Relaxed structures from a DFT study of the reaction SiH2Cl2* → SiH2Cl* + Cl* on Si-terminated CoSi2(111) precovered with 3.6 CO per nm²

They can include metastable forms and reference structures, such as a clean host or a free molecule. Learned potentials proposed many of the starting structures, and made any amorphous part.

A slab (C4Co36O4Si72), relaxed in rev-vdW-DF2 with the first 54 atoms held:
116
Lattice="11.3475 0 0 -5.6737 9.8272 0 0 0 30" pbc="T T F"
Si 0 2.184 6
Si 3.783 2.184 6
Si 7.565 2.184 6
Si -1.891 5.46 6
Si 1.891 5.46 6
Si 5.674 5.46 6
Si -3.782 8.735 6
Si 0 8.735 6
Si 3.783 8.735 6
Co 1.891 1.092 6.772
Co 5.674 1.092 6.772
Co 9.456 1.092 6.772
Co 0 4.368 6.772
Co 3.783 4.368 6.772
Co 7.565 4.368 6.772
Co -1.891 7.643 6.772
Co 1.891 7.643 6.772
Co 5.674 7.643 6.772
Si 0 0 7.544
Si 3.783 0 7.544
Si 7.565 0 7.544
Si -1.891 3.276 7.544
Si 1.891 3.276 7.544
Si 5.674 3.276 7.544
Si -3.783 6.552 7.544
Si 0 6.552 7.544
Si 3.783 6.552 7.544
Si 1.891 1.092 9.088
Si 5.674 1.092 9.088
Si 9.456 1.092 9.088
Si 0 4.368 9.088
Si 3.783 4.368 9.088
Si 7.565 4.368 9.088
Si -1.891 7.643 9.088
Si 1.891 7.643 9.088
Si 5.674 7.643 9.088
Co 0 0 9.861
Co 3.783 0 9.861
Co 7.565 0 9.861
Co -1.891 3.276 9.861
Co 1.891 3.276 9.861
Co 5.674 3.276 9.861
Co -3.783 6.552 9.861
Co 0 6.552 9.861
Co 3.783 6.552 9.861
Si 0 2.184 10.633
Si 3.783 2.184 10.633
Si 7.565 2.184 10.633
Si -1.891 5.46 10.633
Si 1.891 5.46 10.633
Si 5.674 5.46 10.633
Si -3.782 8.735 10.633
Si 0 8.735 10.633
Si 3.783 8.735 10.633
Si 3.784 0.021 12.178
Si 7.551 0.008 12.151
Si 11.323 0 12.162
Si -1.888 3.274 12.167
Si 1.865 3.291 12.173
Si 5.657 3.264 12.178
Si 0.003 6.55 12.167
Si 3.771 6.573 12.161
Si 7.537 6.568 12.182
Co 7.571 2.178 12.948
Co -1.902 5.466 12.91
Co 5.64 5.454 12.949
Co 0.008 8.733 12.948
Co -3.794 8.767 12.949
Co -0.012 2.168 12.997
Co 3.749 2.204 13
Co 1.899 5.478 12.997
Co 3.749 8.755 12.992
Si 1.874 1.099 13.748
Si 5.665 1.098 13.694
Si 9.438 1.101 13.723
Si -0.018 4.379 13.693
Si 3.767 4.379 13.748
Si 7.552 4.375 13.676
Si -1.903 7.652 13.676
Si 1.875 7.655 13.723
Si 5.66 7.651 13.685
Si 7.591 2.199 15.22
Si 5.657 5.446 15.231
Si -1.938 5.487 15.172
Si 0 8.706 15.22
Si -3.778 8.758 15.231
Si -0.056 2.17 15.279
Si 3.749 2.204 15.292
Si 1.875 5.516 15.279
Si 3.716 8.774 15.265
Co 5.654 1.104 16.006
Co -0.028 4.384 16.006
Co 7.54 4.379 16.002
Co -1.913 7.66 16.002
Co 5.652 7.657 15.992
Co 1.868 1.11 16.363
Co 9.438 1.104 16.371
Co 3.756 4.38 16.363
Co 1.872 7.654 16.371
Si 7.452 0.066 16.648
Si 1.778 3.342 16.619
Si 3.856 6.612 16.631
Si 7.554 6.558 16.642
Si 5.659 9.734 16.631
Si 5.75 3.239 16.652
Si -1.925 3.411 16.67
Si -0.134 6.514 16.67
Si -1.82 9.78 16.652
C 1.915 1.11 18.11
C 9.464 1.147 18.117
C 3.778 4.34 18.11
C 1.848 7.61 18.117
O 1.935 1.116 19.271
O 9.482 1.161 19.278
O 3.782 4.32 19.271
O 1.844 7.589 19.279
